{"compound": "cubic Na4Br3Cl", "space_group": "#221", "method": "PBE", "transverse sound velocity vt of the polycrystalline aggregate [km/s]": 2.049, "Debye temperature from elastic constants [K]": 227.9}
{"compound": "(001) tetragonal Sc4InN5 surface", "space_group": "#87", "system": "4.5 Å thick film", "method": "LDA", "calculated Eg [eV]": 1.4}
{"compound": "ZnP2", "system": "slab cut parallel to the (001) plane, approx. thickness 14 Å, Sb instead of the outermost P", "method": "AM05", "CBM depth below vacuum [eV]": 2.8}
{"compound": "(100) tetragonal Pd3Cu surface", "space_group": "#139", "system": "5.7 Å thick film", "method": "PBEsol", "vacuum work function [eV]": 5.1}